[r²SCAN+rVV10] XeF₂ on fluorinated anatase TiO₂(101) (5.2 terminal and 5.2 bridging F per nm²), coverage 0.86 per nm², intact: smallest interatomic distance between non-bonded adsorbate F and surface Ti atoms = 3.31 angstrom, largest-magnitude change in Xe-F bond length on adsorption (signed) = 0.022 angstrom